Calculated properties

one Zn atom on suspended graphene with a H-saturated double vacancy, each of its 4 edge atoms bearing one H, at the highest point of the minimum-energy path through the sheet by r2SCAN+rVV10 -> minimum Zn–H distance 1.86 Å